| compound | symmetry | system | functional | remark | result |
|---|---|---|---|---|---|
| Fe4Ni5 | I4/mmm | - | EAM (force field) | - | elastic constant C44 219.1 GPa; VRH Poisson's ratio 0.285; vL (polycrystal) 7.120 km s⁻¹; transverse acoustic velocity vT in polycrystalline form 3.906 km s⁻¹; ΘD (elastic) 592.4 K |
| Al9Sc2Mg | P4/mmm | neutral Al_Sc, vs. pure elements, 48 atoms/cell | rVV10 | doubtful: it includes the strain energy of another functional's geometry | formation energy 2.1 eV |
| Co2Ta | Fd-3m | In_Co, substitution level 1/16 | DFT (r2SCAN) | - | density of states N(E) averaged over approximately EF ± 0.4 eV 1.030 states/eV per atom; near-EF spin polarization 1.72 %; maximum local spin moment 1.544 μ_B |
| OsRbCsO4 | I-4 | (100) facet, 16.6 Å thin film | DFT-PBEsol | - | computed direct gap Eg,dir 1.082 eV |
| scandium nickel borocarbide (ScNi2B2C) | I4/mmm | (100) facet, 8.4 Å thin film | hybrid DFT (HSE06) | doubtful: it includes the strain energy of another functional's geometry | surface energy σ 2.5 J/m² |
| chalcopyrite ZGP | I-42d | Se_Zn, substitution level 1/8 | DFT (r2SCAN) | - | lattice parameter along the a axis 5.477 Å; unit cell dimension c 10.79 Å; ⟨dNN⟩ (dopant site, 4-fold coordination) 2.728 Å; ΔV_atom/V_atom 1.617 % |
| Co5Te6 | R-3 | (10-11) surface, 10.8 Å film | DFT-PBEsol | - | density of states N(E) averaged over approximately EF ± 0.2 eV 0.850 states/eV per atom |
| Fe2Co5Ge | Pbam | - | hybrid DFT (HSE06) | - | density of states N(E) averaged over approximately EF ± 0.4 eV 0.248 states/eV per atom; near-EF spin polarization -21.98 %; maximum local spin moment 3.242 μ_B |
| PdCo4 | P-3m1 | - | DFT-PBEsol | - | density of states N(E) averaged over approximately EF ± 0.2 eV 0.838 states/eV per atom; near-EF spin polarization -59.86 %; shear modulus (VRH average) 105.2 GPa; Young's modulus (Voigt–Reuss–Hill average) 274.0 GPa; elastic constant C11 394.3 GPa; elastic constant C12 172.0 GPa |
| SnInHf4 | P4/mcc | Nb_Hf, substitution level 1/16 | DFT-PBEsol | - | density of states N(E) averaged over approximately EF ± 0.4 eV 0.673 states/eV per atom |
| Pt2MoSi3 | Pmc21 | In_Si (next to 1 Mo, 5 Pt and 2 Si), substitution level 1/12 | DFT-PBEsol | - | substitutional energy 1.2 eV |
| palladium silicide (Pd2Si) | P31m | - | DFT-PBEsol | - | density of states N(E) averaged over approximately EF ± 0.4 eV 0.208 states/eV per atom |
| lanthanum diselenide (LaSe2) | Immm | (100) facet, 4.3 Å thin film | DFT (r2SCAN) | - | conduction band minimum below the vacuum level 3.3 eV |
| Pd8VTi2 | C2/m | - | DFT-PBEsol | - | ΔHf -0.5 eV/atom |
| Pt2Ni2Rh3 | Cmcm | - | DFT (r2SCAN) | - | density of states N(E) averaged over approximately EF ± 0.4 eV 1.132 states/eV per atom; near-EF spin polarization -21.78 %; maximum local spin moment 0.987 μ_B |
| NbCaO3 | R3c | Fe_Ca, substitution level 1/6 | DFT-PBEsol | doubtful | total magnetization of the cell 2.67 μ_B |